First-principles data

PBE predicts that Hf1 Nb1 O8 Ti2 (space group C222) has a max. atomic spin moment ms of 0.279 Bohr magnetons and a ΔH_mix relative to HfTi3O8 (C222) and HfNb3O8 (C222) of -30.01 meV per atom.
PBE+D3(BJ) predicts that Bi substituting for S (next to 3 Mo) in NbMoS4 (space group P-6m2) (6.25% Bi) has an a-axis lattice constant of 3.236 angstrom, a c of 12.09 angstrom, a mean dopant–neighbour distance over the 3 closest atoms of 2.937 angstrom and a change in average atomic volume of 2.010 %.
PBEsol gives B4 N3 P1 (space group P-43m) an average electron effective mass of 0.35 m_0.
PBEsol gives Cd1 S2 Se2 Zn3 (space group Pm) an average electron effective mass of 0.10 m_0.
rev-vdW-DF2 predicts that a sheet of O3 Pb1 Sn2 (space group Pmmn) (number of layers: 1) has a cleavage energy Ecl of 0.41 J/m2.
PBEsol predicts that neutral hydrogen in an interstitial position in chalcopyrite CuGaS2 (32-atom host supercell, chemical potentials taken from the elemental phases) has a formation enthalpy of 1.53 eV.
BLYP gives the Co1 Fe2 Ni1 (110) surface (space group P4/mmm) (4.1-Å-thick slab) a work function Φ of 4.22 eV.
PBE predicts that Al2 Ga4 P3 Sb3 (space group P-4m2) has a computed max. energy gap near EF of 0.268 eV and a computed occupied-unoccupied gap of 0.268 eV.